Calculated properties

Crystal & Symmetry & System & Method & Remark & ⁹¹Zr principal hyperfine coupling constant of smallest magnitude [MHz] & ⁹¹Zr principal hyperfine coupling constant of intermediate magnitude [MHz] & Largest-magnitude principal value of the ⁹¹Zr hyperfine tensor [MHz] \\
\hline
monoclinic ZrO2 & P21/c & Ru on Zr's site, charge +2, spin 1, about C1 symmetry, nucleus: Zr with 7 O at 2.04 to 2.27 Å, 3.45 Å from the atom with the most spin & HSE06 & hardly checked against measurements for such a metal; the ground state is unsure; the isotropic part is numerically unsure by about 3 MHz; the isotropic part lacks core polarization & -3.81 & -4.15 & -7.16 \\
ordered Hf0.5Zr0.5O2 & Pc & Rh_{Hf}, polar orthorhombic phase, Hf and Zr in alternate (001) planes, charge 0, spin 1/2, about C1 symmetry, nucleus: Zr with 7 O at 2.08 to 2.30 Å, 3.65 Å from the atom with the most spin & HSE06 & hardly checked against measurements for such a metal; the isotropic part is numerically unsure by about 3 MHz; the isotropic part lacks core polarization & -5.09 & -5.27 & -9.87 \\